Computed values

| Formula | Symmetry | System | Theory | First-shell Zr bond distance (max.) [Å] | ε_⊥ (normal to the (001) plane) [%] |
|---|---|---|---|---|---|
| TiZrHf2O8 | C222 | under biaxial strain of +3.6% in the (001) plane | PBEsol | 2.122 | -4.400 |